Relaxed structures from a DFT study of interstitial B inside the layer in free-standing monolayer 1T-SnS2

They can include metastable forms and reference structures, such as a clean host or a free molecule. Learned potentials proposed many of the starting structures, and made any amorphous part.

A slab (BS72Sn36, charge +2, net moment 1 μB), relaxed in r2SCAN+rVV10:
109
Lattice="21.931 0 0 -10.9655 18.9928 0 0 0 19" pbc="T T F"
S 5.465 1.045 7.805
S 9.139 1.05 7.791
S 12.814 1.045 7.805
S 3.638 4.208 7.825
S 7.306 4.225 7.793
S 10.973 4.225 7.794
S 14.641 4.208 7.826
S 1.825 7.388 7.843
S 5.487 7.409 7.825
S 9.14 7.409 7.808
S 12.792 7.409 7.827
S 16.453 7.388 7.845
S -1.826 13.712 7.838
S -3.675 16.874 7.82
S 0.023 16.874 7.82
S 1.763 0.993 7.892
S 16.516 0.993 7.892
S -0.019 4.193 7.88
S 18.297 4.194 7.881
S -1.827 7.378 7.857
S -3.661 10.554 7.854
S 0.008 10.554 7.854
S 3.671 10.582 7.878
S 7.333 10.64 7.894
S 10.946 10.64 7.894
S 14.608 10.582 7.88
S -5.516 13.713 7.876
S 1.863 13.713 7.876
S -7.396 16.857 7.89
S 3.744 16.857 7.89
S 20.105 0.995 7.993
S 5.538 13.747 7.992
S 12.742 13.747 7.992
S 9.14 13.969 8.019
S 7.531 16.756 8.02
S 10.749 16.757 8.02
B 9.14 15.827 8.309
Sn 3.673 0.01 9.294
Sn 7.316 0.004 9.266
Sn 10.962 0.004 9.266
Sn 14.605 0.01 9.294
Sn 1.835 3.18 9.323
Sn 5.489 3.168 9.269
Sn 9.139 3.166 9.252
Sn 12.789 3.168 9.27
Sn 16.444 3.18 9.324
Sn -3.656 6.341 9.327
Sn 0.003 6.341 9.326
Sn 3.655 6.332 9.294
Sn 7.312 6.326 9.27
Sn 10.967 6.326 9.271
Sn 14.623 6.332 9.296
Sn -5.474 9.49 9.326
Sn -1.826 9.496 9.319
Sn 1.821 9.49 9.324
Sn 5.474 9.484 9.323
Sn 9.139 9.477 9.297
Sn 12.804 9.485 9.325
Sn -3.644 12.659 9.321
Sn -0.009 12.659 9.32
Sn -5.466 15.825 9.319
Sn -1.826 15.826 9.288
Sn 1.813 15.825 9.319
Sn -1.826 3.207 9.399
Sn -7.273 12.641 9.396
Sn 3.62 12.641 9.396
Sn -0.002 0.049 9.46
Sn 18.281 0.048 9.461
Sn 7.267 12.64 9.462
Sn 11.011 12.642 9.461
Sn -9.095 15.801 9.459
Sn 5.443 15.8 9.459
S 7.312 2.11 10.727
S 10.966 2.109 10.727
S 5.488 5.273 10.742
S 9.139 5.275 10.729
S 12.79 5.273 10.743
Sn 9.139 15.827 10.678
S -1.826 17.942 10.737
S 3.658 2.101 10.761
S 14.621 2.1 10.761
S -1.826 5.306 10.821
S 1.838 5.281 10.781
S 16.441 5.281 10.782
S -3.652 8.443 10.792
S 0.001 8.443 10.791
S 3.656 8.432 10.78
S 7.32 8.446 10.763
S 10.958 8.446 10.764
S 14.622 8.432 10.782
S -5.454 11.593 10.819
S -1.826 11.607 10.788
S 1.802 11.592 10.817
S 9.139 11.645 10.835
S -3.644 14.778 10.776
S -0.008 14.777 10.775
S -9.168 17.919 10.833
S -5.488 17.943 10.759
S 1.836 17.942 10.758
S 5.516 17.918 10.832
S 0.017 2.149 10.864
S 18.262 2.149 10.864
S 5.456 11.574 10.863
S 12.821 11.575 10.863
S -7.266 14.767 10.861
S 3.614 14.766 10.861
S 7.097 14.649 11.209
S 11.181 14.65 11.208
S 9.14 18.185 11.209

A slab (BS72Sn36, net moment 1 μB), relaxed in r2SCAN+rVV10:
109
Lattice="21.931 0 0 -10.9655 18.9928 0 0 0 19" pbc="T T F"
S 5.469 1.04 7.794
S 12.815 1.039 7.797
S 9.142 1.053 7.784
S -0.011 4.198 7.846
S 3.635 4.21 7.804
S 7.315 4.23 7.785
S 10.97 4.23 7.786
S 14.648 4.21 7.806
S 18.293 4.198 7.847
S -1.824 7.378 7.828
S 1.826 7.381 7.816
S 5.49 7.412 7.808
S 9.142 7.408 7.8
S 12.794 7.412 7.809
S 16.458 7.381 7.817
S -3.65 10.553 7.826
S 0.002 10.553 7.826
S 3.671 10.581 7.848
S 14.612 10.58 7.847
S -5.504 13.712 7.843
S -1.824 13.704 7.813
S 1.856 13.712 7.844
S -3.675 16.875 7.802
S 0.028 16.875 7.803
S 1.774 0.992 7.866
S 16.509 0.992 7.868
S 20.107 0.994 7.949
S 7.328 10.645 7.873
S 10.955 10.644 7.872
S 5.522 13.719 7.945
S 12.761 13.72 7.943
S 7.531 16.773 7.947
S 10.752 16.773 7.946
S -7.368 16.865 7.86
S 3.72 16.865 7.863
S 9.141 13.962 7.964
B 9.141 15.838 8.448
Sn 9.142 3.168 9.246
Sn 3.663 -0.002 9.285
Sn 7.314 0.001 9.255
Sn 10.969 0.001 9.256
Sn 1.828 3.159 9.293
Sn 5.487 3.165 9.254
Sn 12.797 3.165 9.257
Sn 16.456 3.158 9.295
Sn -3.653 6.329 9.295
Sn 0.005 6.329 9.294
Sn 3.658 6.333 9.271
Sn 7.315 6.337 9.258
Sn 10.968 6.337 9.259
Sn 14.626 6.332 9.273
Sn -5.478 9.494 9.295
Sn -1.824 9.496 9.291
Sn 1.83 9.495 9.295
Sn 5.487 9.507 9.298
Sn 9.142 9.506 9.29
Sn 12.796 9.507 9.298
Sn -3.648 12.663 9.292
Sn 0 12.663 9.292
Sn -5.481 15.826 9.291
Sn -1.824 15.827 9.268
Sn 1.833 15.826 9.294
Sn 3.656 18.99 9.288
Sn -1.824 3.173 9.36
Sn -7.291 12.657 9.357
Sn 3.643 12.658 9.359
Sn 7.305 12.689 9.428
Sn 10.977 12.69 9.426
Sn 5.495 15.815 9.413
Sn 12.788 15.815 9.411
Sn 7.331 18.98 9.42
Sn 10.953 18.981 9.418
Sn 9.143 15.822 10.65
S 3.661 2.106 10.741
S 7.322 2.112 10.716
S 10.961 2.112 10.718
S 14.623 2.106 10.745
S 1.839 5.275 10.749
S 5.491 5.281 10.724
S 9.141 5.277 10.718
S 12.792 5.281 10.726
S 7.312 8.44 10.747
S 10.971 8.44 10.748
S -3.649 14.779 10.749
S 0.001 14.778 10.75
S -5.475 17.944 10.742
S 1.827 17.943 10.745
S -1.824 17.95 10.724
S 0.032 2.13 10.817
S 18.253 2.13 10.819
S -1.823 5.299 10.783
S 16.445 5.275 10.751
S -3.647 8.438 10.759
S -0.001 8.437 10.758
S 3.665 8.431 10.752
S 14.618 8.432 10.752
S -5.458 11.603 10.782
S -1.824 11.606 10.757
S 1.81 11.603 10.783
S 5.466 11.578 10.823
S 9.142 11.627 10.831
S 12.817 11.579 10.821
S -7.26 14.775 10.816
S 3.612 14.774 10.819
S -9.133 17.954 10.824
S 5.485 17.954 10.827
S 7.09 14.632 11.216
S 11.195 14.633 11.215
S 9.142 18.205 11.203

A slab (BS72Sn36, net moment 1 μB), relaxed in r2SCAN+rVV10:
109
Lattice="21.931 0 0 -10.9655 18.9928 0 0 0 19" pbc="T T F"
S 5.471 1.041 7.809
S 12.816 1.039 7.789
S 9.142 1.053 7.788
S 3.639 4.211 7.82
S 7.315 4.23 7.793
S 10.97 4.23 7.783
S 14.652 4.212 7.799
S 18.3 4.202 7.848
S -1.817 7.38 7.841
S 1.829 7.381 7.832
S 5.491 7.411 7.817
S 9.143 7.408 7.801
S 12.797 7.414 7.807
S 16.464 7.384 7.822
S -3.645 10.555 7.84
S 0.005 10.552 7.84
S -1.822 13.704 7.824
S 1.856 13.71 7.846
S -3.674 16.876 7.814
S 0.028 16.874 7.804
S 1.781 0.995 7.877
S 16.515 0.993 7.858
S 20.114 0.997 7.948
S -0.003 4.201 7.858
S 3.672 10.578 7.854
S 7.33 10.643 7.872
S 10.959 10.646 7.872
S 14.618 10.582 7.854
S -5.498 13.714 7.856
S 5.525 13.717 7.939
S 12.767 13.721 7.949
S 7.537 16.773 7.94
S 10.758 16.774 7.947
S -7.363 16.868 7.873
S 3.723 16.864 7.854
S 9.147 13.962 7.963
B 9.148 15.839 8.446
Sn 9.145 3.168 9.248
Sn 12.801 3.166 9.249
Sn 3.666 -0.001 9.301
Sn 7.318 0.002 9.266
Sn 10.973 0.001 9.254
Sn 1.832 3.159 9.308
Sn 5.491 3.166 9.27
Sn 16.46 3.159 9.288
Sn -3.649 6.33 9.302
Sn 0.009 6.33 9.31
Sn 3.662 6.333 9.286
Sn 7.319 6.338 9.265
Sn 10.972 6.338 9.257
Sn 14.629 6.333 9.27
Sn -5.474 9.495 9.304
Sn -1.82 9.497 9.306
Sn 1.834 9.495 9.308
Sn 5.491 9.507 9.303
Sn 9.145 9.507 9.29
Sn 12.8 9.508 9.299
Sn -3.644 12.665 9.306
Sn 0.004 12.664 9.302
Sn -5.477 15.828 9.306
Sn -1.82 15.828 9.277
Sn 1.837 15.827 9.29
Sn 3.66 18.991 9.276
Sn -1.82 3.174 9.364
Sn -7.288 12.659 9.366
Sn 3.647 12.659 9.358
Sn 7.309 12.691 9.423
Sn 10.981 12.691 9.427
Sn 5.5 15.815 9.403
Sn 12.791 15.816 9.419
Sn 7.335 18.981 9.411
Sn 10.956 18.982 9.422
Sn 9.144 15.823 10.649
S 7.33 2.114 10.726
S 10.968 2.113 10.714
S 14.626 2.105 10.734
S 5.497 5.283 10.737
S 9.148 5.278 10.72
S 12.797 5.28 10.72
S 16.446 5.273 10.749
S 10.974 8.44 10.747
S 1.834 17.946 10.738
S -1.816 17.953 10.73
S 0.032 2.13 10.825
S 3.664 2.107 10.758
S 18.253 2.128 10.814
S -1.822 5.298 10.792
S 1.843 5.276 10.765
S -3.645 8.437 10.769
S 0.004 8.439 10.773
S 3.672 8.435 10.763
S 7.318 8.442 10.751
S 14.619 8.43 10.755
S -5.456 11.603 10.794
S -1.819 11.608 10.771
S 1.817 11.607 10.791
S 5.471 11.581 10.822
S 9.145 11.629 10.829
S 12.818 11.578 10.825
S -7.258 14.776 10.827
S -3.644 14.781 10.762
S 0.009 14.782 10.755
S 3.618 14.778 10.813
S -5.471 17.945 10.757
S -9.133 17.954 10.834
S 5.489 17.954 10.816
S 7.09 14.633 11.21
S 11.196 14.632 11.217
S 9.141 18.207 11.2

A slab (BS72Sn36, charge +1), relaxed in r2SCAN+rVV10:
109
Lattice="21.931 0 0 -10.9655 18.9928 0 0 0 19" pbc="T T F"
S 5.463 1.045 7.803
S 12.814 1.045 7.799
S 9.138 1.051 7.786
S 3.639 4.206 7.812
S 7.306 4.225 7.789
S 10.971 4.225 7.787
S 14.64 4.206 7.809
S -1.826 7.378 7.827
S 1.827 7.387 7.818
S 5.489 7.409 7.811
S 9.139 7.411 7.802
S 12.789 7.41 7.809
S 16.452 7.388 7.817
S -3.66 10.555 7.825
S 0.008 10.555 7.825
S 3.67 10.581 7.849
S 14.609 10.581 7.849
S -5.514 13.714 7.849
S -1.827 13.715 7.815
S 1.86 13.714 7.847
S -3.677 16.876 7.808
S 0.023 16.876 7.806
S 1.766 0.989 7.88
S 16.513 0.989 7.876
S -0.017 4.195 7.852
S 18.296 4.195 7.851
S 7.339 10.641 7.877
S 10.94 10.641 7.877
S -7.398 16.863 7.878
S 3.746 16.862 7.874
S 20.106 1.001 7.963
S 5.531 13.745 7.959
S 12.748 13.745 7.961
S 9.139 13.957 7.969
S 7.519 16.764 7.97
S 10.762 16.766 7.973
B 9.139 15.827 8.465
Sn 9.139 3.166 9.247
Sn 3.66 0.002 9.295
Sn 7.311 0.001 9.259
Sn 10.967 0.001 9.256
Sn 14.619 0.002 9.289
Sn 1.826 3.163 9.303
Sn 5.485 3.166 9.261
Sn 12.794 3.166 9.258
Sn 16.453 3.164 9.3
Sn -3.656 6.334 9.295
Sn 0.003 6.333 9.296
Sn 3.655 6.332 9.275
Sn 7.312 6.332 9.261
Sn 10.966 6.332 9.259
Sn 14.623 6.332 9.272
Sn -5.48 9.494 9.294
Sn -1.826 9.496 9.288
Sn 1.828 9.494 9.294
Sn 5.484 9.501 9.3
Sn 9.139 9.494 9.293
Sn 12.794 9.502 9.3
Sn -3.651 12.663 9.293
Sn -0.002 12.663 9.292
Sn -5.485 15.826 9.3
Sn -1.826 15.826 9.27
Sn 1.832 15.826 9.297
Sn -1.826 3.183 9.366
Sn -7.294 12.653 9.364
Sn 3.64 12.654 9.362
Sn 7.305 12.682 9.43
Sn 10.972 12.683 9.429
Sn 5.496 15.813 9.427
Sn 12.782 15.814 9.43
Sn 7.331 18.988 9.43
Sn 10.948 18.989 9.435
S 7.313 2.111 10.72
S 10.966 2.111 10.718
S 14.618 2.106 10.747
S 5.487 5.276 10.728
S 9.14 5.276 10.72
S 12.792 5.275 10.726
S 7.317 8.442 10.749
S 10.961 8.441 10.748
S -0.005 14.777 10.749
Sn 9.139 15.827 10.668
S -5.482 17.943 10.749
S -1.826 17.94 10.724
S 1.83 17.943 10.745
S 0.019 2.139 10.827
S 3.661 2.107 10.751
S 18.259 2.137 10.825
S -1.827 5.299 10.786
S 1.836 5.28 10.754
S 16.442 5.279 10.752
S -3.654 8.442 10.757
S 0.001 8.442 10.757
S 3.657 8.435 10.753
S 14.621 8.434 10.751
S -5.461 11.596 10.783
S -1.826 11.607 10.755
S 1.809 11.596 10.782
S 5.468 11.58 10.823
S 9.14 11.621 10.829
S 12.809 11.579 10.823
S -7.277 14.774 10.824
S -3.647 14.777 10.75
S 3.624 14.774 10.821
S -9.146 17.931 10.832
S 5.494 17.931 10.828
S 7.071 14.635 11.212
S 11.207 14.635 11.212
S 9.138 18.215 11.214

A slab (BS72Sn36, charge -1, net moment 2 μB), relaxed in r2SCAN+rVV10:
109
Lattice="21.931 0 0 -10.9655 18.9928 0 0 0 19" pbc="T T F"
S 5.465 1.048 7.797
S 12.815 1.047 7.797
S 9.139 1.058 7.786
S -0.011 4.204 7.841
S 3.633 4.209 7.803
S 7.311 4.225 7.784
S 10.968 4.225 7.783
S 14.646 4.209 7.801
S 18.291 4.203 7.84
S -1.826 7.393 7.821
S 1.823 7.394 7.81
S 5.486 7.419 7.801
S 9.139 7.414 7.794
S 12.793 7.419 7.8
S 16.457 7.394 7.808
S -3.651 10.556 7.821
S 0 10.556 7.822
S 3.668 10.579 7.841
S 14.611 10.579 7.839
S -5.506 13.721 7.842
S -1.826 13.715 7.812
S 1.854 13.721 7.842
S -3.679 16.874 7.805
S 0.027 16.874 7.805
S 1.775 1.014 7.862
S 16.504 1.013 7.861
S 20.105 1.028 7.933
S 7.324 10.627 7.859
S 10.955 10.627 7.858
S 5.511 13.738 7.933
S 12.768 13.738 7.932
S 9.14 13.971 7.939
S 7.527 16.762 7.94
S 10.752 16.763 7.94
S -7.375 16.863 7.862
S 3.723 16.863 7.862
B 9.139 15.832 8.437
Sn 9.14 3.17 9.246
Sn 3.651 0.001 9.29
Sn 7.308 0.003 9.259
Sn 10.971 0.004 9.259
Sn 14.628 0.001 9.289
Sn 1.824 3.163 9.293
Sn 5.482 3.168 9.258
Sn 12.797 3.168 9.256
Sn 16.455 3.163 9.291
Sn -3.656 6.335 9.289
Sn 0.004 6.335 9.29
Sn 3.656 6.336 9.268
Sn 7.313 6.339 9.255
Sn 10.966 6.339 9.254
Sn 14.623 6.336 9.266
Sn -5.483 9.5 9.288
Sn -1.826 9.501 9.286
Sn 1.831 9.5 9.29
Sn 5.488 9.51 9.29
Sn 9.14 9.509 9.285
Sn 12.791 9.509 9.289
Sn -3.653 12.669 9.291
Sn 0.001 12.669 9.291
Sn -5.49 15.83 9.293
Sn -1.826 15.831 9.271
Sn 1.838 15.831 9.294
Sn -1.826 3.178 9.352
Sn -7.302 12.662 9.352
Sn 3.65 12.663 9.353
Sn 7.31 12.69 9.413
Sn 10.969 12.69 9.412
Sn 5.503 15.818 9.414
Sn 12.776 15.818 9.414
Sn 7.333 18.988 9.415
Sn 10.946 18.989 9.415
Sn 9.14 15.832 10.639
S 3.658 2.118 10.746
S 7.32 2.12 10.719
S 10.96 2.12 10.719
S 14.621 2.118 10.745
S 1.838 5.276 10.748
S 5.49 5.278 10.725
S 9.14 5.272 10.717
S 12.789 5.278 10.723
S 16.441 5.276 10.747
S 3.666 8.441 10.748
S 7.311 8.444 10.743
S 10.968 8.444 10.742
S 14.614 8.44 10.746
S -3.653 14.786 10.75
S -5.479 17.942 10.747
S -1.826 17.949 10.727
S 1.827 17.942 10.747
S 0.028 2.15 10.817
S 18.251 2.15 10.816
S -1.826 5.301 10.779
S -3.65 8.448 10.753
S -0.002 8.448 10.754
S -5.464 11.601 10.779
S -1.826 11.607 10.755
S 1.812 11.601 10.78
S 5.468 11.571 10.815
S 9.14 11.602 10.829
S 12.811 11.571 10.814
S -7.266 14.781 10.817
S 0.001 14.786 10.75
S 3.614 14.782 10.818
S -9.129 17.946 10.832
S 5.477 17.946 10.832
S 7.09 14.648 11.216
S 11.189 14.648 11.216
S 9.139 18.198 11.217

A slab (BS72Sn36, charge -1), relaxed in HSE06:
109
Lattice="21.9573 0 0 -10.9787 19.0156 0 0 0 19" pbc="T T F"
S 5.474 1.038 7.802
S 12.825 1.038 7.802
S 9.149 1.056 7.787
S 3.629 4.216 7.811
S 7.322 4.239 7.787
S 10.976 4.239 7.787
S 14.669 4.217 7.811
S -1.83 7.378 7.834
S 1.82 7.379 7.82
S 5.49 7.422 7.808
S 9.149 7.416 7.797
S 12.808 7.422 7.809
S 16.478 7.379 7.82
S -3.651 10.56 7.822
S -0.009 10.56 7.822
S 3.669 10.589 7.845
S 14.629 10.589 7.845
S -5.505 13.728 7.836
S -1.83 13.71 7.805
S 1.846 13.727 7.836
S -3.683 16.896 7.803
S 0.024 16.896 7.803
S 1.778 0.996 7.875
S 16.521 0.996 7.875
S -0.01 4.199 7.859
S 18.309 4.199 7.859
S 7.319 10.665 7.869
S 10.979 10.665 7.869
S 5.515 13.697 7.925
S 12.782 13.699 7.925
S 7.562 16.809 7.933
S 10.738 16.809 7.933
S -7.338 16.896 7.852
S 3.679 16.896 7.852
S 20.128 0.983 7.961
S 9.149 13.995 7.969
B 9.149 15.872 8.446
Sn 7.32 0 9.245
Sn 10.979 -0.001 9.246
Sn 5.49 3.168 9.245
Sn 9.149 3.174 9.232
Sn 12.809 3.168 9.245
Sn 7.321 6.352 9.241
Sn 10.977 6.352 9.241
Sn 1.826 3.152 9.289
Sn 16.472 3.152 9.29
Sn 0.001 6.328 9.287
Sn 3.659 6.339 9.259
Sn 14.64 6.339 9.259
Sn 18.297 6.328 9.287
Sn -5.489 9.505 9.278
Sn -1.83 9.504 9.274
Sn 1.829 9.505 9.278
Sn 5.491 9.527 9.28
Sn 9.149 9.536 9.268
Sn 12.807 9.528 9.281
Sn -7.305 12.678 9.335
Sn -3.656 12.679 9.269
Sn -0.003 12.679 9.269
Sn 3.645 12.678 9.334
Sn -5.488 15.845 9.275
Sn -1.83 15.846 9.252
Sn 1.829 15.845 9.275
Sn -7.315 19.007 9.28
Sn 3.657 19.007 9.28
Sn 20.128 3.159 9.362
Sn 7.309 12.722 9.415
Sn 10.989 12.722 9.415
Sn 5.494 15.835 9.385
Sn 12.804 15.835 9.386
Sn 7.335 18.985 9.415
Sn 10.964 18.985 9.415
Sn 9.149 15.826 10.637
S 3.666 2.108 10.719
S 7.336 2.118 10.69
S 10.963 2.118 10.69
S 14.633 2.108 10.719
S 1.84 5.279 10.726
S 5.499 5.295 10.695
S 9.149 5.289 10.685
S 12.8 5.295 10.695
S 16.459 5.279 10.726
S -3.652 8.444 10.729
S -0.007 8.444 10.729
S 3.671 8.44 10.721
S 14.627 8.44 10.721
S 7.314 8.451 10.712
S 10.984 8.451 10.712
S -5.466 11.621 10.746
S -1.83 11.619 10.721
S 1.807 11.621 10.746
S -3.659 14.794 10.716
S -0.001 14.794 10.716
S -5.475 17.965 10.719
S -1.829 17.982 10.699
S 1.817 17.964 10.72
S 0.039 2.121 10.8
S 18.26 2.121 10.801
S -1.829 5.306 10.763
S 5.462 11.592 10.79
S 9.149 11.65 10.802
S 12.835 11.592 10.791
S -7.246 14.786 10.785
S 3.587 14.784 10.785
S -9.131 18.008 10.811
S 5.473 18.008 10.812
S 7.119 14.636 11.213
S 11.181 14.637 11.212
S 9.149 18.207 11.19

A slab (BS72Sn36, charge -1, net moment 2 μB), relaxed in HSE06:
109
Lattice="21.9573 0 0 -10.9787 19.0156 0 0 0 19" pbc="T T F"
S 5.468 1.044 7.804
S 12.83 1.044 7.805
S 9.149 1.053 7.791
S 3.635 4.211 7.812
S 7.317 4.227 7.791
S 10.982 4.227 7.791
S 14.664 4.211 7.813
S -1.83 7.396 7.835
S 1.822 7.399 7.822
S 5.49 7.424 7.813
S 9.149 7.42 7.805
S 12.809 7.424 7.814
S 16.476 7.399 7.823
S -3.658 10.563 7.835
S -0.001 10.563 7.835
S -1.83 13.724 7.822
S -3.684 16.888 7.812
S 0.025 16.888 7.813
S 1.775 1.012 7.872
S 16.523 1.013 7.873
S 20.128 1.026 7.944
S -0.014 4.205 7.854
S 18.312 4.205 7.854
S 3.671 10.587 7.854
S 7.33 10.634 7.873
S 10.969 10.633 7.873
S 14.628 10.587 7.855
S -5.514 13.731 7.854
S 1.855 13.731 7.854
S 5.516 13.748 7.945
S 12.783 13.748 7.944
S -7.384 16.876 7.872
S 3.725 16.877 7.872
S 9.149 13.99 7.955
S 7.542 16.774 7.955
S 10.756 16.775 7.955
B 9.149 15.846 8.454
Sn 5.486 3.166 9.247
Sn 9.149 3.169 9.235
Sn 12.813 3.166 9.249
Sn 7.32 6.343 9.248
Sn 10.978 6.343 9.249
Sn -3.664 19.014 9.247
Sn 0.005 19.014 9.248
Sn 1.823 3.16 9.287
Sn 16.475 3.16 9.289
Sn 0.002 6.336 9.287
Sn 3.659 6.339 9.263
Sn 14.64 6.339 9.264
Sn 18.296 6.336 9.287
Sn -1.83 9.508 9.284
Sn 1.833 9.507 9.287
Sn 5.494 9.518 9.289
Sn 9.149 9.519 9.283
Sn 12.804 9.518 9.289
Sn 16.466 9.507 9.288
Sn -3.66 12.679 9.287
Sn 0.001 12.679 9.287
Sn -5.5 15.845 9.288
Sn -1.83 15.845 9.263
Sn 1.841 15.845 9.288
Sn -7.328 19.01 9.281
Sn 3.669 19.01 9.282
Sn -1.83 3.174 9.35
Sn -7.315 12.675 9.351
Sn 3.656 12.675 9.351
Sn 7.319 12.705 9.414
Sn 10.979 12.705 9.413
Sn 5.513 15.832 9.412
Sn 12.785 15.832 9.412
Sn 7.343 19.001 9.412
Sn 10.955 19.002 9.413
Sn 9.15 15.847 10.646
S 3.663 2.114 10.722
S 7.327 2.117 10.692
S 10.971 2.117 10.692
S 14.635 2.114 10.723
S 1.84 5.278 10.728
S 5.497 5.277 10.701
S 9.149 5.272 10.693
S 12.801 5.277 10.702
S 16.458 5.278 10.729
S 3.668 8.445 10.728
S 7.319 8.447 10.723
S 10.979 8.447 10.724
S 14.63 8.445 10.729
S -3.657 8.453 10.736
S -0.002 8.453 10.735
S -1.829 11.618 10.735
S -3.658 14.801 10.728
S -0.001 14.8 10.728
S -5.486 17.961 10.722
S -1.83 17.968 10.701
S 1.827 17.961 10.723
S 0.027 2.148 10.798
S 18.272 2.148 10.799
S -1.829 5.301 10.76
S -5.472 11.611 10.761
S 1.813 11.611 10.761
S 5.472 11.58 10.799
S 9.149 11.609 10.815
S 12.826 11.58 10.799
S -7.275 14.795 10.798
S 3.616 14.795 10.799
S -9.139 17.965 10.813
S 5.48 17.964 10.814
S 7.103 14.665 11.209
S 11.196 14.665 11.209
S 9.149 18.21 11.209

A slab (BS72Sn36, charge -2, net moment 1 μB), relaxed in r2SCAN+rVV10:
109
Lattice="21.931 0 0 -10.9655 18.9928 0 0 0 19" pbc="T T F"
S 5.467 1.046 7.793
S 12.819 1.046 7.783
S 9.142 1.065 7.773
S -0.002 4.206 7.848
S 3.628 4.215 7.802
S 7.319 4.234 7.775
S 10.967 4.235 7.771
S 14.661 4.216 7.794
S 18.294 4.207 7.844
S -1.82 7.393 7.826
S 1.824 7.388 7.81
S 5.488 7.425 7.796
S 9.143 7.417 7.784
S 12.8 7.427 7.794
S 16.465 7.39 7.808
S -3.639 10.557 7.82
S -0.005 10.555 7.817
S 3.674 10.582 7.833
S 14.615 10.585 7.838
S -5.498 13.725 7.837
S -1.823 13.707 7.801
S 1.854 13.723 7.828
S -3.681 16.878 7.795
S 0.036 16.878 7.789
S 3.704 16.872 7.843
S 1.784 1.02 7.864
S 16.509 1.019 7.855
S 20.111 1.023 7.934
S 7.317 10.637 7.851
S 10.971 10.64 7.853
S 5.509 13.719 7.913
S 12.779 13.719 7.921
S 9.147 13.984 7.938
S 7.544 16.779 7.924
S 10.747 16.78 7.927
S -7.346 16.874 7.854
B 9.147 15.848 8.428
Sn 10.975 0.007 9.245
Sn 9.144 3.176 9.235
Sn 12.802 3.171 9.245
Sn 7.318 6.348 9.248
Sn 10.97 6.348 9.245
Sn 3.657 0.002 9.293
Sn 7.314 0.008 9.252
Sn 14.632 0.001 9.28
Sn 1.829 3.162 9.299
Sn 5.487 3.172 9.254
Sn 16.46 3.162 9.29
Sn -3.65 6.334 9.294
Sn 0.008 6.334 9.296
Sn 3.661 6.34 9.268
Sn 14.628 6.34 9.263
Sn -5.478 9.504 9.289
Sn -1.821 9.503 9.287
Sn 1.835 9.503 9.287
Sn 5.493 9.518 9.285
Sn 9.144 9.524 9.279
Sn 12.795 9.519 9.286
Sn -7.296 12.67 9.348
Sn -3.648 12.673 9.286
Sn 0.005 12.673 9.282
Sn 3.654 12.67 9.34
Sn -5.483 15.836 9.29
Sn -1.821 15.835 9.26
Sn 1.841 15.835 9.279
Sn -1.821 3.173 9.361
Sn 7.312 12.701 9.409
Sn 10.977 12.701 9.416
Sn 5.504 15.823 9.399
Sn 12.786 15.824 9.409
Sn 7.335 18.985 9.414
Sn 10.954 18.985 9.42
Sn 9.144 15.829 10.631
S 3.663 2.121 10.749
S 7.336 2.125 10.713
S 10.956 2.124 10.708
S 14.626 2.119 10.738
S 5.5 5.29 10.723
S 9.145 5.277 10.708
S 12.791 5.288 10.717
S 16.442 5.276 10.748
S 3.678 8.444 10.746
S 7.309 8.448 10.737
S 10.979 8.446 10.737
S 14.611 8.441 10.746
S -3.651 14.791 10.745
S 0.012 14.791 10.74
S -5.466 17.946 10.746
S 1.826 17.946 10.735
S -1.819 17.963 10.719
S 0.042 2.147 10.826
S 18.244 2.146 10.82
S -1.822 5.308 10.787
S 1.845 5.278 10.753
S -3.64 8.449 10.757
S -0.002 8.45 10.757
S -5.457 11.612 10.779
S -1.82 11.611 10.752
S 1.816 11.613 10.774
S 5.466 11.576 10.809
S 9.143 11.614 10.832
S 12.822 11.574 10.815
S -7.244 14.783 10.817
S 3.602 14.783 10.806
S -9.113 17.972 10.842
S 5.47 17.97 10.832
S 7.106 14.647 11.222
S 11.179 14.645 11.229
S 9.141 18.194 11.22
